Calculated properties

NaHS (I4/m), -2.4% biaxial strain in the (001) plane by G0W0+BSE -> RI at 589 nm (incl. excitons) 2.015
LiInO2 (R3m) by HSE06+BSE -> RI at 589 nm (incl. excitons) 2.077
rhombohedral CdHfO3 (No. 148), on the lattice of CaHfO3 by HSE06+BSE -> RI at 589 nm (incl. excitons) 2.201
α-AgGaO2 (R-3m), +4.5% shear strain between [11-20] and [0001] by HSE06+BSE -> RI at 589 nm (incl. excitons) 2.521
trigonal Lu2Tl2SSe3 (No. 156) by HSE06+BSE -> RI at 589 nm (incl. excitons) 3.253
NiAs-type MgSe (No. 194) by HSE06+BSE -> RI at 589 nm (incl. excitons) 2.769; vs expt.: MgSe (phase not stated): refractive index = 2.44 (at 589 nm)
CaIrO3-type MgGeO3 by HSE06+BSE -> RI at 589 nm (incl. excitons) 1.925; vs expt.: MgGeO3 (phase not stated): refractive index = 1.759 (at 589 nm, greatest principal value)
rhombohedral CdLaLuSiO6 (No. 146) by HSE06+BSE -> RI at 589 nm (incl. excitons) 2.133
B3 MgTe, +2.4% biaxial strain in the (001) plane, other dimensions held by HSE06+BSE -> RI at 589 nm (incl. excitons) 2.833
2H delafossite AgAlO2 by HSE06+BSE -> RI at 589 nm (incl. excitons) 2.480
fluorite CdF2 (Fm-3m) by HSE06+BSE -> RI at 589 nm (incl. excitons) 1.704; vs expt.: refractive index = 1.56 (at 589 nm, 298 K)
rhombohedral LaAlGa2O6 (No. 148) by HSE06+BSE -> RI at 589 nm (incl. excitons) 1.929
tetragonal LiAlS2 (No. 115) by HSE06+BSE -> RI at 589 nm (incl. excitons) 2.256
rhombohedral Y2LuAlO6 (No. 148), on the lattice of La2LuAlO6 by HSE06+BSE -> RI at 589 nm (incl. excitons) 2.077
orthorhombic Mg3SeS2 (No. 63) by HSE06+BSE -> RI at 589 nm (incl. excitons) 2.595
MgInAlO4 (R3m), -1% uniaxial strain along [0001] by HSE06+BSE -> RI at 589 nm (incl. excitons) 1.894
GaAl3N4 (Pmn21) by HSE06+BSE -> RI at 589 nm (incl. excitons) 2.259
tetragonal B4CO4 (No. 82), at 10 GPa by HSE06+BSE -> RI at 589 nm (incl. excitons) 1.952
wurtz-stannite MgCu2SiS4, -3.6% biaxial strain in the (010) plane by HSE06+BSE -> RI at 589 nm (incl. excitons) 2.653
trigonal CaMg2N2 (No. 164), -2.25% uniaxial strain along [0001], other dimensions held by HSE06+BSE -> RI at 589 nm (incl. excitons) 2.508
orthorhombic Ca2GeO4 (No. 70) by HSE06+BSE -> RI at 589 nm (incl. excitons) 1.849
tetragonal BiGaO2S (No. 99) by HSE06+BSE -> RI at 589 nm (incl. excitons) 2.777
monoclinic CaAl2O4 (No. 11) by HSE06+BSE -> RI at 589 nm (incl. excitons) 1.840; vs expt.: CaAl2O4 (P21/c): refractive index = 1.643 (at 589 nm, single value)
tetragonal Sr2SSe (No. 123), -2.25% biaxial strain in the (110) plane, other dimensions held by HSE06+BSE -> RI at 589 nm (incl. excitons) 2.476